First-principles data

When RbPb3O6 (C2/m) is calculated with r²SCAN, the density is 6.39 g/cm³, the atomisation energy per atom is 3.70 eV per atom and the DOS at the Fermi level is 0.12 per eV per atom.

We ran r2SCAN+rVV10 on ordered Hg0.5Cd0.5Te (Pbam) and found that its enthalpy of formation is -0.31 eV per atom.

We ran r2SCAN+rVV10 on Tl2Mn3S4 (Ibam) and found that its magnetic moment is 0.00 Bohr magnetons per atom.

We ran HSE06 with spin-orbit coupling on B3 beryllium telluride and found that its difference between the direct and fundamental band gaps (HSE06+SOC) is 1.76 eV and its HSE06 energy gap without minus with spin-orbit interaction is 0.31 eV.

When Cs3CdH5 (I4/mcm) is calculated with r²SCAN, the density is 3.85 g/cm³, the energy relative to competing phases is -6 meV/atom and the atomisation energy per atom is 1.91 eV per atom.

When Y2MnIrO6 (P21/c) is calculated with r²SCAN, the maximum magnetic moment on an individual atom is 3.24 μB, the spontaneous magnetization is 0.00 T and the ferromagnetic stabilization energy relative to the lowest competing magnetic order is -10 meV per magnetic atom.

We ran DD-RSH-CAM with spin-orbit coupling on alpha-cadmium indium selenide and found that its offset of the lowest direct gap above the band gap calculated with DD-RSH-CAM is 0.00 eV.

When K2(AsF6)F (C2/m) is calculated with r²SCAN, the density is 3.01 g/cm³, the energy relative to competing phases is 50 meV/atom and the atomisation energy per atom is 3.72 eV per atom.

We ran PBE on K2TiS3 (C2/m) and found that its magnetic moment is 0.00 Bohr magnetons per atom.

We ran r2SCANh on MgBe2P2 (P-3m1) and found that its atomic volume is 14.2 Å3/atom.

When KBPO4F (Cc) is calculated with HSE06, the computed band-gap energy is 8.42 eV.

When Sr2Mn2NiAs2O2 (I4/mmm) is calculated with r²SCAN, the magnetic moment is 0.00 Bohr magnetons per atom.

We ran PBE on RbNaTeO3 (P63) and found that its enthalpy of formation is -1.41 eV per atom.

We ran r2SCAN+D4 on GaTeCl (Pnnm) and found that its density is 4.44 g/cm³. Experimentally, GaTeCl (phase not stated) has a density of 4.17 g/cm³.

When NaF2 (P-1) is calculated with a learned potential, harmonic, on a structure that the potential relaxed and DFT didn't, the minimum optical mode frequency at Γ from a machine-learning force field (MLFF, imaginary modes negative) is 14 cm^-1, the highest Γ-point phonon frequency without LO-TO splitting (machine-learning potential) is 959 cm^-1, the MLIP-predicted frequency of the softest cell-doubling mode (negative for an unstable mode) is 6 cm^-1, the wavenumber of the largest imaginary mode from a machine-learned force field (written as negative, 0 if absent) is 0 cm^-1, the highest phonon frequency from a machine-learned interatomic potential is 963 cm^-1 and the average phonon frequency from a machine-learning interatomic potential is 228 cm^-1.

We ran r2SCAN+rVV10 on Sr2Zn3As2O2 (I4/mmm) and found that its magnetic moment is 0.00 Bohr magnetons per atom.